Compound & Symmetry & Method & Formation energy [eV per atom] \\
\hline
Ag2Bi4O10W & Pc, monoclinic & optB86b-vdW & -1.4 \\
Au2LuS4Sc & Pmc2_1, orthorhombic & r2SCANh & -1.4 \\
Al20P15Si4 & I-4m2, tetragonal & r2SCAN meta-GGA & -0.5 \\
Al3Ti4N7 & P3m1 & r2SCAN meta-GGA & -1.7 \\
Li2Mg2S3 & R-3m, rhombohedral & HSE06+D3 & -1.6 \\
TlNi3ScHf3Te8 & Pm & r2SCAN meta-GGA & -0.9 \\
Ag2CaSe4Si & I222, orthorhombic & r2SCAN meta-GGA & -0.8 \\
AsCoGa & F-43m, cubic & r2SCAN meta-GGA & -0.1 \\
Cs2CuNbTe4 & Pca21 & r2SCAN meta-GGA & -0.8 \\
Nd2NiRh3Ge4 & P-4m2 & r2SCAN meta-GGA & -0.9 \\
Ga2Se5 & I4/m, tetragonal & HSE06+D3 & -0.5 \\
HfTi3Nb2Sb2 & Pmm2 & DFT (PBEsol) & -0.3 \\